DFT results

TiTaCu (space group P4/nmm) | EAM (force field) | elastic constant C44 70.37 GPa | Poisson's ratio (Hill average) 0.333 | longitudinal speed of sound in a polycrystal 3.994 km/s | transverse speed of sound in a polycrystal 1.997 km/s | elastic Debye temperature 263.8 K
Y8C3N (space group R-3m, rhombohedral) | PET-MAD-S 1.6 (machine-learned potential) | elastic constant C44 10.95 GPa | Poisson's ratio (Hill average) 0.286 | longitudinal speed of sound in a polycrystal 4.345 km/s | transverse speed of sound in a polycrystal 2.379 km/s | elastic Debye temperature 278.6 K
Ti4NiPt (space group P4/mmm, tetragonal) | PET-OMat-S (machine-learned potential) | elastic constant C44 78.20 GPa | Poisson's ratio (Hill average) 0.333 | longitudinal speed of sound in a polycrystal 5.204 km/s | transverse speed of sound in a polycrystal 2.605 km/s | elastic Debye temperature 349.8 K
LaPtPdIn (space group P63mc, hexagonal) | PET-OMAD-S (machine-learned potential) | elastic constant C44 26.08 GPa | Poisson's ratio (Hill average) 0.373 | longitudinal speed of sound in a polycrystal 3.509 km/s | transverse speed of sound in a polycrystal 1.577 km/s | elastic Debye temperature 190.1 K
MgTi2Pt2 (space group P4/mbm, tetragonal) | EAM (force field) (remark: doubtful: it relaxed to a cell whose proportions differ from the given one's by over 8%) | elastic constant C44 36.88 GPa | Poisson's ratio (Hill average) 0.370 | longitudinal speed of sound in a polycrystal 4.180 km/s | transverse speed of sound in a polycrystal 1.899 km/s | elastic Debye temperature 244.2 K
Sc2Rh4ZnSn (space group R-3m, rhombohedral) | PET-OMat-S (machine-learned potential) | elastic constant C44 62.66 GPa | Poisson's ratio (Hill average) 0.300 | longitudinal speed of sound in a polycrystal 5.234 km/s | transverse speed of sound in a polycrystal 2.795 km/s | elastic Debye temperature 369.2 K
Zr2PdGa (space group P4/mmm) | SevenNet-l3i5 (machine-learned potential) (remark: doubtful: it relaxed to a cell whose proportions differ from the given one's by over 8%) | elastic constant C44 31.31 GPa | Poisson's ratio (Hill average) 0.428
KNa2Au3As2 (space group R-3m, rhombohedral) | PET-OMAD-S+D3(BJ) (machine-learned potential) | elastic constant C44 18.39 GPa | Poisson's ratio (Hill average) 0.307 | longitudinal speed of sound in a polycrystal 2.892 km/s | transverse speed of sound in a polycrystal 1.526 km/s | elastic Debye temperature 181.7 K